DFT results

Q: What does SevenNet-l3i5 (machine-learned potential) give for MgMo2Pt3 in P4/mmm, No. 123 (remark: without LO-TO splitting)?
A: The highest phonon wavenumber at q = 0 (without LO–TO splitting) is 284 1/cm.

Task: estimate the r2SCAN+D3(BJ) result for Ti4SnGeAs2Te4 in I-42m, No. 121 (P = 6 GPa) (remark: without LO-TO splitting).
Answer: highest phonon wavenumber at q = 0 (without LO–TO splitting) 300 1/cm

Task: estimate the PET-OMAD-S (machine-learned potential) result for Sc6Ga2C in Fm-3m (remark: without LO-TO splitting).
Answer: highest phonon wavenumber at q = 0 (without LO–TO splitting) 544 1/cm

Task: estimate the rVV10 result for HfZr2S6 in R-3, No. 148 (remark: without LO-TO splitting).
Answer: highest phonon wavenumber at q = 0 (without LO–TO splitting) 315 1/cm